With PBEsol on r2SCAN+rVV10 geometries, we obtain for perovskite BaZrO₃ with 1 Y and 1 Nb both substituting for Zr per 8 formula units (lowest-energy config. found, stress = 0, SG P4/m, pseudocubic a ≤ b ≤ c) (remark: not checked against measurements) an average Born effective charge of Ba along the a axis of 2.71 e, a mean Born effective charge Z*bb of Ba of 2.71 e, a mean Z*cc(Ba) of 2.82 e, an average Born effective charge of Zr along the a axis of 6.09 e, a mean Born effective charge Z*bb of Zr of 6.09 e and a mean Z*cc(Zr) of 6.08 e.